Within LDA, rhombohedral ordered PbS₀.₄Se₀.₆ [R3̄m] is found to have a frequency of the lowest Γ-point optical mode (negative values denote imaginary frequencies) of 33.25 cm^-1.